Computed values

PBEsol run on MAX-phase GaTa2C, +1% axial strain along [0001] at fixed cross-section finished: density of states within about 0.2 eV of the Fermi level = 0.391 states/eV per atom
PBE run on NiSi (nickel monosilicide) (Pm-3m), constrained to the NiGa lattice finished: density of states within about 0.2 eV of the Fermi level = 0.416 states/eV per atom, largest spin moment on one atom = 0.000 μB